r²SCAN gives F at the (11-22)[1-100] symmetric tilt grain boundary in hcp Ru (one solute atom per 0.95 nm²) (remark: not checked against measurements; the host has moments that may be an artifact) a free-surface segregation energy from a substitutional site in bulk Ru (negative if bound) (solute at its most stable site on either fracture surface) of -5.60 eV.
r²SCAN predicts that Cu at the Ru(0001)/TiN(001) coincidence interface (A = 1.01 nm² per solute, coincidence lattice of 16:11 surface meshes, azimuthal rotation 4.3°, TiN strained by 3.1% and -0.2%) (remark: not checked against measurements; an idealized interface, with no sites tried inside the TiN; may not be fully relaxed) has a free-surface segregation energy from a substitutional site in bulk Ru (negative if bound) (solute on the TiN fracture surface) of 1.19 eV.
r²SCAN gives Mo at the coincidence interface of Ru(0001) with β-Si3N4(0001) (one solute atom per 1.58 nm², matched at 25:3 surface cells, rotated by 30°, Si3N4 strained by 2.6% and 2.6%) (remark: not checked against measurements; an idealized interface, with no sites tried inside the Si3N4; may not be fully relaxed; includes a transfer of charge that parted faces wouldn't have) a free-surface segregation energy from a substitutional site in bulk Ru (negative if bound) (solute on the Si3N4 fracture surface) of 1.96 eV.
r²SCAN gives W segregated to the coincidence interface between Ru(0001) and Si-terminated 3C-SiC(111) (A = 0.76 nm² per solute, coincidence lattice of 4:3 surface meshes, azimuthal rotation 30°, SiC strained by 1.4% and 1.4%) (remark: not checked against measurements; an idealized interface, with no sites tried inside the SiC) a free-surface segregation energy from a substitutional site in bulk Ru (negative if bound) (solute on the Ru fracture surface) of -0.36 eV.